r2SCAN gives ScBiTeO6 [P-31c, no. 163] an atomic volume of 13.5 Å³ per atom. r2SCAN predicts that GaPt4Ir2Th2 [C2, no. 5] has an atomic volume of 18.7 Å³ per atom.